Simulation summary

PBEsol on rescaled r2SCAN geometries (VASP) gives Si-site Se at the (111) ESF in Si in Fd$\bar{3}$m (charge state 0) (remark: not checked against measurements) a segregation energy at the site closest to the fault plane (negative = bound) of -0.058 eV and an E$_{seg}$ at the most stable site near the fault, negative for binding of -0.089 eV.